HSE run on As1 Ga1 Pt2 S2 (P2_1) finished: formation energy = -0.64 eV per atom